Calculated properties

Task: estimate the r2SCAN+rVV10 result for the reaction Si-N + CH3OH → Si-OCH3 + H-N of one molecule with one Si-N bond in hydrogenated amorphous SiCN with 39 atomic percent hydrogen (simulated as Si36N22C28H54) (at one 1.77 Å bond picked for a low transition state, with the attacked Si bonded to 2 N and 2 C, and the leaving N to 1 H and 2 Si at angles of 116° and 118° to the bond, at the transition state) (remark: the glass is a bond-switching model; the attacked bond doesn't fully break).
Answer: Bader charge on Si at the site of attack 2.89 e, Bader effective charge of the departing N atom -1.83 e, net Bader charge on the reacting molecule's O -1.29 e and transferred-H Bader charge 0.58 e